DFT results

- interstitial hydrogen in low-density amorphous InGaZnO₄ (5.24 g/cm³), mean over O sites coordinated by 2 In and 1 Zn: r2SCAN meta-GGA (remark: a learned potential made the glass; not checked against measurements) E − ⟨E⟩ over O sites at q = +1 -0.31 eV